Formula & Space group & Functional & net magnetic moment μ [μB/atom] \\
\hline
Nd2ZnVO6 & P4/mmm & PBEsol & 0.69 \\